Simulation summary

| Formula | Symmetry | System | Functional | Seebeck coefficient at 600 K (doping 1e+18 per cm³) [μV/K] | Seebeck coefficient at 600 K (doping 1e+19 per cm³) [μV/K] | Seebeck coefficient at 600 K (doping 1e+20 per cm³) [μV/K] | Seebeck coefficient at 600 K (doping 1e+21 per cm³) [μV/K] |
|---|---|---|---|---|---|---|---|
| monoclinic SiS2 | #14 | p-type transport | r2SCAN + SOC | 777 | 579 | 381 | 186 |
| orthorhombic NaLiY2F8 | #63 | electrons in the conduction band | HSE06 + SOC | -524 | -328 | -149 | -33 |